{"formula": "amorphous InGaZnO4 quenched at 3 K/ps", "case": "O atom (neighbours In at 2.03 Å (which has 5 O), In at 2.13 Å (5 O), In at 2.20 Å (6 O); 2.76 Å from the defect) at an O vacancy (charge +2; the missing O was bonded to 1 In and 1 Ga; nearest metals In at 2.3 Å, Zn at 2.9 Å, Ga at 3.1 Å, In at 3.2 Å and In at 3.3 Å), 1 eV smearing, energy calibration from the experimental ZnO peak position", "xc": "LAK with a full core hole on r²SCAN geometries", "remark": "not checked against measurements; a learned potential made the glass; includes a lasting rearrangement of the glass", "peak cross-section of the O K-edge absorption (1st of 5 peaks) [Mb]": 0.37, "peak cross-section of the O K-edge absorption (2nd of 5 peaks) [Mb]": 0.79, "peak cross-section of the O K-edge absorption (3rd of 5 peaks) [Mb]": 0.69, "peak cross-section of the O K-edge absorption (4th of 5 peaks) [Mb]": 0.69, "peak cross-section of the O K-edge absorption (5th of 5 peaks) [Mb]": 0.40}